Simulation summary

r2SCAN+rVV10 gives the band of the bend of SH bonded to Ge and Hf (the lower in wavenumber of 2 such; one mode per cell) at the reacting site after the step S-H* + HfCl4 → S-HfCl3* + HCl on (2×1)-reconstructed Ge(100) surface with each dimer capped by one SH and one H and all SH on the same side of the row (1.3 nm² cell) (remark: the product may have lower forms) a harmonic wavenumber of 569 cm-1 and a harmonic wavenumber with D in place of H of 417 cm-1.
DFT-PBEsol gives the band of the bend of OH bonded to two Zn (the higher in wavenumber of 2 such; one mode per cell) at the reacting site after the step O-H* + HfCl4 → O-HfCl3* + HCl on amorphous InGaZnO4 with 6.9 OH per nm² (1.2 nm² cell) (remark: such values missed their lab check in r2SCAN+rVV10; one small patch, and a learned potential made the glass; the product may have lower forms) a harmonic wavenumber of 829 cm-1.
rev-vdW-DF2 predicts that the band of the O-H stretch of hydrogen-bonded OH bonded to Si (the highest in wavenumber of 3 such; one mode per cell) at the reacting site after the step O-SiMe3* + Sn(NMe2)4 → O-Sn(NMe2)3* + SiMe3(NMe2) (earlier: SiMe3(NMe2) binds at O-H and loses NMe2 as HNMe2) on α-cristobalite SiO2(101) with 4.9 single silanols per nm² (1.6 nm² cell) (remark: such values missed their lab check in r2SCAN+rVV10; the product may have lower forms) has a harmonic wavenumber of 3410 cm-1.
DFT-r2SCAN gives Be on Ga's site next to Si on Ga's site in wurtzite GaN [P63mc] (charge 0, Cs symmetry, local vibrational mode: the 2nd highest of 9, mainly a stretch of N-Si) (remark: may lie within the host's longitudinal optical band) a harmonic wavenumber of 770 cm-1, a harmonic wavenumber (³⁰Si in place of ²⁸Si at the defect's Si) of 768 cm-1 and a harmonic wavenumber (¹⁵N in place of ¹⁴N at an N 1.78 Å from the defect's Si) of 757 cm-1.
rev-vdW-DF2 gives the band of the N-H stretch of NH bonded to two Si (one mode per cell) at the reacting site after the step N-H* + HfBr4 → N-HfBr3* + HBr on β-Si3N4(0001) functionalized with NH2 at 6.0/nm² and NH at 6.0/nm² (1.5 nm² cell) (remark: such values missed their lab check in r2SCAN+rVV10; the product may have lower forms) a harmonic wavenumber of 3410 cm-1.
DFT-PBEsol predicts that the band of the antisymmetric Hf-O stretch of O bonded to three Hf (mixed with the bend of OH bonded to three Hf; antisymmetric Hf-O stretch of OH bonded to two Hf; the 2nd highest in wavenumber of 3 such; one mode per cell) at the reacting site after the step O-H* + HfCl4 → O-HfCl3* + HCl on OH-terminated monoclinic HfO2(001) (7.6 bridging OH nm⁻²) (1.1 nm² cell) (remark: such values missed their lab check in r2SCAN+rVV10; the product may have lower forms; less sure, as it couples to atoms that were held) has a harmonic wavenumber of 575 cm-1.
DFT-r2SCAN gives Al_{Y}-Ge_{Y} in C-type Y2O3 (charge +1, C1 symmetry, further mode above the host's phonon bands: the highest of 3, largest on an O with 1 Ge, 2 Y and 4 O as neighbours) a harmonic wavenumber of 698 cm-1.
rev-vdW-DF2 gives the band of the N-H stretch of weakly hydrogen-bonded NH bonded to three Al (2 modes per cell) at the reacting site before the step O-H* + MoO2Cl2 → O-MoO2Cl* + HCl on saturated AlN(10-10) with one Al–OH bond per topmost Al and one N–H bond per topmost N (0.9 nm² cell) a harmonic wavenumber (intensity-weighted mean) of 3220 cm-1.
r2SCAN+rVV10 gives the band of the symmetric Ru-C stretch of CH bonded to two C and Ru (one mode per cell) at the reacting site after the step Ru(EtCp)2 → C14H17Ru* + H* (Ru(EtCp)2 dissociates at a C-H bond of an ethyl's CH3) on bare Ir(111) (1.0 nm² cell) (remark: such values missed their lab check in r2SCAN+rVV10; the product may have lower forms) a harmonic wavenumber of 357 cm-1 and a harmonic wavenumber with D in place of H of 334 cm-1.
rev-vdW-DF2 gives the band of the skeletal bend at CH bonded to two C and two Mo (one mode per cell) at the reacting site after the step Pt(MeCp)Me3 → Pt(MeCp)Me2* + Me* on clean Mo(110) surface (1.1 nm² cell) (remark: such values missed their lab check in r2SCAN+rVV10; other bonds also changed, which the equation doesn't show; the product may have lower forms) a harmonic wavenumber of 619 cm-1.
r2SCAN+rVV10 predicts that the band of the Hf-Cl stretch of Cl bonded to Hf (one mode per cell) at the reacting site after the step O-H* + HfCl4 → O-HfCl3* + HCl on amorphous Al2O3 surface with 7.2 OH groups per nm² (1.1 nm² cell) (remark: such values missed their lab check in r2SCAN+rVV10; one small patch, and a learned potential made the glass; other bonds also changed, which the equation doesn't show; the product may have lower forms; less sure, as it couples to atoms that were held) has a harmonic wavenumber of 357 cm-1 and a harmonic wavenumber with D in place of H of 358 cm-1.
r2SCAN+rVV10 gives the band of the W-C stretch of C bonded to O, Ru and W (mixed with the skeletal bend at C bonded to O and W; skeletal bend at W bonded to four C and four Ru; 2 modes per cell) at the reacting site after the step W(CO)5* → W(CO)4* + CO* (earlier: W(CO)6 dissociates at its bond to CO) on clean Ru(0001) surface (1.0 nm² cell) (remark: such values missed their lab check in r2SCAN+rVV10; the product may have lower forms) a harmonic wavenumber (intensity-weighted mean) of 475 cm-1.